Computed values

PBEsol+D3(BJ) gives CSi₂O₆ (space group No. 5) a calculated energy band gap of 6.4 eV.